Simulation summary

Crystal, Symmetry, Case, Theory, Remark, Result
baddeleyite-type hafnium oxide, -, "hafnium monovacancy (V_{Hf}), total spin moment of 1 μB in the -1 charge state and 0 μB in the -2 charge state, with a metastable structure in the -2 charge state", hybrid DFT (HSE06), one charge is never the lowest (negative U); such values missed their lab check, "relaxation energy (charge -1, from the geometry of charge -2) 1.73 eV; relaxation energy (charge -2, from the geometry of charge -1) 1.93 eV"
α-alumina, -, "calcium-for-aluminum substitution (Ca_{Al}), N↑ − N↓ equivalent to 3 μB at q = +2 and 2 μB at q = +1", DD-r2SCAN, the spin is unsure; such values missed their lab check, "relaxation energy (charge +2, from the geometry of charge +1) 1.46 eV; Huang Rhys factor (charge +2, from the geometry of charge +1) 27; effective phonon energy (charge +2, along the +2/+1 configuration coordinate) 45 meV; relaxation energy (charge +1, from the geometry of charge +2) 1.91 eV; Huang Rhys factor (charge +1, from the geometry of charge +2) 33; effective phonon energy (charge +1, along the +2/+1 configuration coordinate) 51 meV"
α-quartz silica, -, "sulfur-for-oxygen substitution (S_{O}), N↑ − N↓ equivalent to 0 μB at q = +2 and 1 μB at q = +1", HISS, it has rearranged away from the named sites; the same atoms are lower as another defect; a lower electronic state was found; such values missed their lab check, "relaxation energy (charge +2, from the geometry of charge +1) 2.47 eV; relaxation energy (charge +1, from the geometry of charge +2) 3.99 eV"
alpha-gallium nitride, -, "vacancy–tin complex (V_{Ga}–Sn_{Ga}), N↑ − N↓ equivalent to 1 μB at q = -1 and 0 μB at q = -2", hybrid DFT (HSE06), such values missed their lab check, "relaxation energy (charge -1, from the geometry of charge -2) 0.55 eV; Huang Rhys factor (charge -1, from the geometry of charge -2) 13; effective phonon energy (charge -1, along the -1/-2 configuration coordinate) 37 meV; relaxation energy (charge -2, from the geometry of charge -1) 0.65 eV; Huang Rhys factor (charge -2, from the geometry of charge -1) 14; effective phonon energy (charge -2, along the -1/-2 configuration coordinate) 41 meV"
β-silicon nitride, P6_3/m, "vacancy–magnesium complex (V_{N}–Mg_{Si}), N site with 3 Si ligands, mean bond length 1.73 Å, net spin moment 1 μB when the charge is 0 and 0 μB when it is -1", DD-r2SCAN, one charge is never the lowest (negative U); from an extrapolated curve; such values missed their lab check, "relaxation energy (charge 0, from the geometry of charge -1) 1.45 eV; Huang Rhys factor (charge 0, from the geometry of charge -1) 40"
diamond cubic silicon, -, "hydrogen–palladium complex (H_{i}–Pd_{Si}), N↑ − N↓ equivalent to 1 μB at q = 0 and 0 μB at q = -1", HISS, the spin is unsure; a lower electronic state was found; such values missed their lab check, "relaxation energy (charge 0, from the geometry of charge -1) 0.23 eV; relaxation energy (charge -1, from the geometry of charge 0) 0.19 eV"
IGZO, P2/m, "hydrogen–vacancy complex (H_{i}–V_{O}), cation-ordered structure, O site coordinated by 1 Ga + 3 In, average distance 2.15 Å, total magnetic moment 0 μB for q = +3 and 1 μB for q = +2, metastable configuration for q = +2", HISS, one charge is never the lowest (negative U); the pair isn't bound at some charges; an unsure charge correction; such values missed their lab check, "relaxation energy (charge +3, from the geometry of charge +2) 1.10 eV; Huang Rhys factor (charge +3, from the geometry of charge +2) 42; effective phonon energy (charge +3, along the +3/+2 configuration coordinate) 22 meV; effective phonon energy (charge +2, along the +3/+2 configuration coordinate) 20 meV; emission width at 0 K (hole capture at charge +2) 0.46 eV"
4H-SiC, P63mc, "vacancy of C next to a vacancy of Si, on the hexagonal site of Si and the quasi-cubic site of C, net spin 2 μB at charge 0 and 1 μB at charge -1, in a metastable form at charge -1", DFT (r2SCAN), the spin is unsure; such values missed their lab check, "relaxation energy (charge 0, from the geometry of charge -1) 0.29 eV; Huang Rhys factor (charge 0, from the geometry of charge -1) 4.9; effective phonon energy (charge 0, along the 0/-1 configuration coordinate) 49 meV; relaxation energy (charge -1, from the geometry of charge 0) 0.30 eV; Huang Rhys factor (charge -1, from the geometry of charge 0) 4.7; effective phonon energy (charge -1, along the 0/-1 configuration coordinate) 53 meV"